r²SCAN+rVV10 gives KCd4As3 (R-3m) a net magnetization of 0.0 Bohr magnetons per atom.